Calculated properties

Ba₂InPO₆ in Fm-3m, no. 225 was studied in r2SCAN, where its calculated minimum direct band gap equals 1.165 eV.
Within HSE06, ordered Sc₀.₇₅In₀.₂₅N in P4/mmm, no. 123 (+0.5% uniaxial strain along [001]) is found to have a calculated minimum direct band gap of 1.395 eV.
copper(I) tetracyanoborate (CuBC₄N₄) in P-43m, no. 215 was studied in HSE06, where its calculated minimum direct band gap equals 4.987 eV.
Within HSE06, half-Heusler HfCoBi in F-43m, no. 216 is found to have a calculated minimum direct band gap of 1.974 eV.
Within DD-RSH-CAM, CBrN in Pmmn, no. 59 (at 8 GPa) is found to have a calculated minimum direct band gap of 7.470 eV.
Within HSE06, BaCa3Se4 in P4/mmm (at 4 GPa) is found to have a calculated minimum direct band gap of 2.671 eV.
Within HSE06, RbLiHgTe in F-43m, no. 216 is found to have a calculated minimum direct band gap of 1.934 eV.
Within HSE06, Cd₄Zn₂Se₅Te in P3m1, no. 156 (at 0.5 GPa) is found to have a calculated minimum direct band gap of 0.780 eV.
Within r2SCAN, K₂AgNbO₄ in I-4, no. 82 is found to have a calculated minimum direct band gap of 3.188 eV.
Within HISS, TlYTe2 in R3m (on the lattice of TlBiTe2) is found to have a calculated minimum direct band gap of 2.574 eV.
Within PBEsol, Sr₂Bi₂O₇ in Imma, no. 74 (+1% biaxial strain in the (010) plane) is found to have a calculated minimum direct band gap of 0.524 eV.
RhAsS in P213 was studied in HSE06, where its calculated minimum direct band gap equals 2.269 eV.
Within HSE06, YGaAl₂N₄ in P-42m, no. 111 (on the lattice of InGaAl2N4) is found to have a calculated minimum direct band gap of 4.175 eV.
monoclinic scandium oxide was studied in evGW@r2SCAN, where its calculated minimum direct band gap equals 6.734 eV. Experiment gives Sc2O3 (Ia-3) a band gap of 6.0 eV (approximate).
ordered Mg₀.₅Hg₀.₅S in P3m1, no. 156 was studied in WC, where its calculated minimum direct band gap equals 0.512 eV.
Within PBEsol, CsK2Br3 in P-3m1 is found to have a calculated minimum direct band gap of 4.260 eV.
Ba₃Ti₂SnO₉ in P-3m1, no. 164 was studied in TASK, where its calculated minimum direct band gap equals 3.373 eV.
Within HSE06, Sr₃Sc₄O₉ in R3, no. 146 is found to have a calculated minimum direct band gap of 5.120 eV.
Within r2SCAN, Al₃GaSb₂Bi₂ in Fmm2, no. 42 (-1% uniaxial strain along [010]) is found to have a calculated minimum direct band gap of 0.521 eV.
Cu2CdSiSTe3 in Cm was studied in HSE06, where its calculated minimum direct band gap equals 1.356 eV and its hole conductivity effective mass (directional harmonic mean) equals 0.268 m0.
Within TM, CsRb₃AuICl₂ in Pm, no. 6 is found to have a calculated minimum direct band gap of 3.049 eV.
Within HSE06, Sc₂Ti₄O₁₁ in C2/m, no. 12 is found to have a calculated minimum direct band gap of 4.389 eV.
Within PBEsol, LiLaS₂ in P-3m1, no. 164 (on the lattice of LiYS2) is found to have a calculated minimum direct band gap of 1.540 eV.
zinc silicon nitride (ZnSiN₂) in I-42d, no. 122 was studied in mBEEF, where its calculated minimum direct band gap equals 3.986 eV.